DFT results

Calculations on the heterogeneous reaction W(CH<sub>3</sub>)<sub>6</sub>(gas) + 3 H<sub>2</sub>(gas) → W(solid) + 6 CH<sub>4</sub>(gas) with RPBE//rev-vdW-DF2 (remark: this method missed its lab check, putting depositions too far uphill) yield a reaction energy (electronic) of -7.81 eV, a ΔG at 200 °C with each gas at 1 bar of -8.65 eV, a ΔG at 300 °C with each gas at 1 bar of -8.91 eV and a ΔG at 400 °C with each gas at 1 bar of -9.15 eV.
With r2SCAN+rVV10, we obtain for m-phase Hf<sub>0.75</sub>Zr<sub>0.25</sub>O<sub>2</sub> (P21/c) with a silicon content of 6.25% of all cations (fully relaxed, single Hf<sub>23</sub>Zr<sub>7</sub>Si<sub>2</sub>O<sub>64</sub> SQS) (remark: not checked against measurements) an energy referenced to the polar Pca21 structure of -39.2 meV per formula unit.
With HSE06, we obtain for a Mn atom occupying a Zn lattice site in indium gallium zinc oxide [#160] (ordered cell, defect charge +3, 2S = 2) (remark: its small supercell probably lowers the symmetry) a shortest Mn–O distance around Mn (×3) of 1.70 angstrom, a Mn–O bond-stretching stiffness for each of the 3 O atoms closest to Mn of 21.2 eV/Å², a 4th shortest Mn–O interatomic distance of 1.78 angstrom, a bond-stretching force constant k between Mn and its 4th closest O atom of 11.2 eV/Å², a 5th shortest Mn–O interatomic distance of 2.31 angstrom and a bond-stretching force constant k between Mn and its 5th closest O atom of -3.5 eV/Å².
With r2SCAN+rVV10, we obtain for the reaction N-H* + Si(NCO)4 → N-Si(NCO)3* + HNCO (first ligand exchange) on NH<sub>2</sub>/NH-terminated β-Si<sub>3</sub>N<sub>4</sub>(0001) (6.0 and 6.0 nm⁻², respectively) (simulation cell of area 1.50 nm²) a length of the newly formed Si–N bond in the product of 1.67 angstrom.
With r2SCAN+rVV10, we obtain for the band of the rock of CH3 bonded to C (mixed with the twist of CH2 bonded to C and Zn; wag of CH2 bonded to C and Zn; the 4th highest in wavenumber of 4 such; 2 modes per cell) at the reacting site after the step ZnEt2 → ZnEt* + Et* on clean Ru(0001) surface (simulation cell of 1.0 nm²) (remark: such values missed their lab check in r2SCAN+rVV10; the product may have lower forms) a lowest harmonic frequency in the band of 904 cm⁻¹ and a highest harmonic frequency in the band of 936 cm⁻¹.
With transition-state theory on HSE06-D3(BJ)//r2SCAN+rVV10, we obtain for the reaction GaCH3(g) + H* → GaH(CH3)* (insertion in a surface bond) at a surface Si atom on hydrogen-terminated Si(111) surface (surface supercell of 1.15 nm²) (remark: not checked against measurements) a common logarithm of the rate constant in s⁻¹ for the adsorbed reactant to cross the barrier at 800 °C of 9.3 and a common logarithm of the rate constant in s⁻¹ for the adsorbed reactant to cross the barrier at 1000 °C of 9.7.
Calculations on a C atom occupying an Al lattice site complexed with an O vacancy defect in sapphire (aluminum oxide) (total magnetization (μB): 0 for q = +1, 1 for q = 0, metastable minimum for q = +1) with HSE06 + one-dimensional multiphonon theory (remark: it has rearranged away from the named sites; one charge is never the lowest (negative U); other routes probably dominate; depends on where the coupling is taken; such values missed their lab check badly, and real capture can be far faster) yield an electron-capture cross section of the +1 charge state at 300 K, direct multiphonon process of 3.3e-20 cm², an electron-capture cross section of the +1 charge state at 150 K, direct multiphonon process of 3.1e-20 cm², an electron-capture cross section of the +1 charge state at 450 K, direct multiphonon process of 8.2e-20 cm², an electron capture coefficient C<sub>n</sub> at 300 K by direct multiphonon capture, initial charge state +1 of 6.2e-13 cm³/s and an E<sub>σ</sub> for electron capture near 300 K, initial charge state q = +1 of 0.03 eV.
With r2SCAN ΔSCF on r2SCAN+rVV10 geometries, we obtain for a surface Co atom (bonded to 9 Co, and to C and Co of the adsorbate; level with the adsorbate-free surface's top heavy atom; one of 3 alike) beside the adsorbed product of the step CCTBA → CO* + C11H10Co2O5* (CCTBA dissociates at its Co-C bond) on clean Co(0001) surface (coverage = 1.19/nm2) (remark: its lab check passed, but had no case like this; its calibration, in a metal, may not carry over; the product may have lower forms; about the mean of a spin-split line) a Co 2p3/2 binding energy (referenced to the Fermi level, calibrated to one measured line) of 778.42 eV.
Calculations on a Si atom (in C4H11O3Si; bonded to 3 O, and to 2 O of the surface) of the adsorbed product of the step O-Si(OEt)3* + H2O → O-Si(OH)(OEt)2* + EtOH (earlier: Si(OEt)4 binds at O-H and loses OEt as EtOH) on HfO<sub>2</sub>(-111) (monoclinic, hydroxylated, 2.3 terminal OH nm⁻² + 2.3 bridging OH nm⁻²) (coverage = 0.76/nm2) with r2SCAN+rVV10 (remark: the product may have lower forms) yield a min. Si-O bond distance of 1.68 angstrom, a distance from Si to its farthest bonded O neighbor of 1.75 angstrom, a minimum adsorbate–substrate bond length d(Si–O) of 1.64 angstrom, a maximum bond length r<sub>max</sub>(Si–O_surf) of 1.84 angstrom and a vertical distance above the highest heavy atom of the adsorbate-free surface of 0.4 angstrom.
Calculations on a Fe atom occupying a Ga lattice site complexed with a Sn atom occupying a Ga lattice site in wurtzite gallium(III) nitride (charge 0, spin 2, about Cs symmetry, nucleus: Ga with 4 N at 1.91 to 1.96 Å, 3.13 Å from the atom with the most spin, mean of 2 alike) with DD-PBE0 on HSE06 geometries (remark: the isotropic part lacks core polarization) yield a ⁶⁹Ga isotropic hyperfine coupling of 11.3 MHz and a ⁶⁹Ga anisotropic hyperfine parameter b (A∥ = a + 2b) of 0.73 MHz.
With HSE06, we obtain for interstitial B in alpha-quartz silicon dioxide (total magnetization (μB): 1 for q = 0, 0 for q = -1, metastable minimum for q = -1) (remark: one charge is never the lowest (negative U); a lower electronic state was found; such values missed their lab check) a Franck–Condon energy E<sub>FC</sub> in final charge state 0, from the ground-state geometry of initial charge state -1 of 2.43 eV and a Franck–Condon energy E<sub>FC</sub> in final charge state -1, from the ground-state geometry of initial charge state 0 of 2.28 eV.
Calculations on C on N's site next to Mg on B's site in BN [F-43m] (charge -1, spin 1/2, about C3v symmetry, nucleus: N with 3 B at 1.50 Å and 1 Mg at 1.83 Å, 3.04 Å from the atom with the most spin, mean of 3 alike) with DD-PBE0 on HSE06 geometries yield a ¹⁴N Fermi contact hyperfine constant of 2.07 MHz, a ¹⁴N anisotropic hyperfine constant b (A∥ = a + 2b) of 0.93 MHz, a ¹⁴N nuclear quadrupole coupling constant of -3.39 MHz and a spin density integrated over the atom's Voronoi cell of 0.012 electrons.